DFT results

[r2SCAN+rVV10] hydrogen-passivated Si0.5Ge0.5(100)-2×1 surface with a single H bonded to every dimer atom, etch step (*Ge)(*GeH)(*Si)Si(OH) + H2O(g) + H2O(g) → (*Ge)(*GeH)Si(OH)2 + *SiH + H2O(g) (H2O breaking the Si-Si back bond, with a second H2O as the proton's relay), at the Si that starts bonded to O at 1.66, Si at 2.36, Ge at 2.41 and Ge at 2.47 Å, whose 2.36 Å bond breaks, 1.22 nm² cell (remark: its k-points omit Γ, so the gap may be too wide; one random arrangement of the alloy): vacuum-referenced energy of the slab's lowest unoccupied state after reaction and desorption of any volatile product = -3.19 eV
[r2SCAN+rVV10] hydrogen-terminated Si(111) surface, reaction Si2H6(g) + H* → Si2H5* + H2(g) (exchange with a surface group; the molecule's Si atom gives one of its own H atoms to the leaving group, and takes the surface's) at a surface Si atom, 1.15 nm² cell (remark: its k-points omit Γ, so the gap may be too wide): E_LUMO − E_vac of the slab after reaction, with any gaseous byproduct removed = -3.74 eV
[HSE06-D3(BJ)//r2SCAN+rVV10] amorphous SiO2 with a surface OH density of 4.1 nm⁻², etch step (*O)SiF3 + COF2(g) → *OCOF + SiF4(g) (COF2 breaking the last Si-O back bond; once the site has reacted with 2 HF), at the Si that starts bonded to F at 1.56, F at 1.57, F at 1.57 and O at 1.60 Å, whose 1.60 Å bond breaks, 1.45 nm² cell (remark: one patch of a glass that a learned potential made; one site of one small amorphous model; the surface is metastable, as it has a lower form): vacuum-referenced energy of the slab's lowest unoccupied state after reaction and desorption of any volatile product = -1.52 eV
[r2SCAN+rVV10] Ge(100)-(2×1), with one H on each dimer atom, etch step (*Ge)2(*GeH)GeH + HF(g) + H2O(g) → (*Ge)2GeHF + *GeH2 + H2O(g) (HF breaking the Ge-Ge dimer bond, with H2O as the proton's relay), 1.28 nm² cell (remark: its k-points omit Γ, so the gap may be too wide): vacuum-referenced energy of the slab's lowest unoccupied state after reaction and desorption of any volatile product = -3.67 eV